Calculated properties

- Cu3Ga in Pm-3m: LDA (remark: without LO-TO splitting) highest zone-center phonon 244 cm-1
- SnPbSSe in R-3m, ε_biax = -1% in the (0001) plane: r2SCAN (remark: without LO-TO splitting) highest zone-center phonon 228 cm-1
- MgCd4S3Te2 in R3m: TASK hole mass (harmonic mean over directions) 0.385 m_e
- 2H-WS2 in P63/mmc, +1.5% biaxial strain in the (0001) plane, other dimensions held: vdW-DF calculated band gap 0.88 eV [lab value: unstrained WS2 (P63/mmc): band gap = 1.32 eV (indirect, bulk)]